Computed values

We ran r2SCAN+rVV10 on a surface Cu atom (bonded to 9 Cu, and to Cl of the adsorbate; level with the adsorbate-free surface's top heavy atom; one of 4 alike) beside reacted POCl3 (split into Cl2OP (on Cu) and Cl (on Cu)) on Cu(111) (clean surface) (at a coverage of 1.14/nm²) (remark: other products may be lower) and found that its length of the shortest copper–copper bond is 2.46 angstrom, its maximum bond distance r_max(Cu–Cu) is 2.59 angstrom and its d(Cu–Cl_ads) is 2.35 angstrom.